According to r²SCAN, a neutral Cu vacancy in Cu2HgSnS4 (I-42m) (Cu-rich) has an energy of formation of 0.77 eV.